DFT results

bare Cu(111) surface against a hydroxylated ZrO2(-111) surface of the monoclinic phase, with 4.5 bridging OH per nm², initial uptake of HfCl4 after the inhibitor (dimethylamino)trimethylsilane (100 Pa; a layer with a one-molecule gap in each cell wherever it stays), gas-phase precursor at a pressure of 10 Pa by transition-state theory on rev-vdW-DF2//r2SCAN+rVV10 (no better than guessing on published processes) (remark: this method missed its lab check on sticking probabilities; first steps on ideal surfaces, not a film's selectivity; the limits are for a further step that takes 1 s or no time; this approach missed its lab check on selectivity) => lower limit of the common logarithm of the Cu(111)-to-ZrO2 uptake-rate ratio at 150 °C -8.8, upper bound of log_10(r_Cu(111)/r_ZrO2), r = uptake rate, at 150 °C 0.0